First-principles data

## monoclinic Na$_{2}$NiAlO$_{4}$ (P2/m)
r2SCAN+U results
site moments (Ni): 0.99 μB

## monoclinic Ca$_{2}$ZrVO$_{6}$ (P2$_{1}$/c)
r2SCAN+U results
site moments (V): 0.80 μB

## orthorhombic VFe$_{4}$Rh (Cmmm)
r2SCAN results
site moments (V): -1.91 μB
site moments (Rh): 0.76 μB

## cubic Nb$_{2}$Fe$_{21}$B$_{6}$ (Fm$\bar{3}$m)
r2SCAN results
site moments (Nb): -0.77 μB
site moments (B): -0.21 μB

## hexagonal TiPtZn (P$\bar{6}$2m)
r2SCAN results
site moments (Ti): 0.41 μB

## rhombohedral Ac$_{2}$MnPuS$_{6}$ (R$\bar{3}$)
r2SCAN results
site moments (Mn): 4.13 μB
site moments (Pu): 4.26 μB

## tetragonal NbNi$_{15}$Cu$_{4}$ (P4/mmm)
r2SCAN results
site moments (Nb): -0.06 μB

## Sr2EuTeO6 (P21/c)
r2SCAN results
site moments (Eu): 6.55 μB
site moments (Te): 0.03 μB

## MoFe4Pt (F-43m)
r2SCAN results
site moments (Mo): -1.40 μB
site moments (Fe): 2.59 μB
site moments (Pt): 0.15 μB

## trigonal Rb$_{3}$Pb$_{2}$MnF$_{9}$ (P$\bar{3}$m1)
r2SCAN+U results
site moments (Mn): 4.24 μB

## Cs2NpI2Br4 (I4/mmm)
r2SCAN+rVV10 results
site moments (Np): 2.99 μB
site moments (I): -0.04 μB

## A-site-ordered perovskite LaCu$_{3}$Mn$_{4}$O$_{12}$
r2SCAN+U results
site moments (Cu): -0.65 μB
site moments (Mn): 2.91 μB
site moments (O): -0.11 μB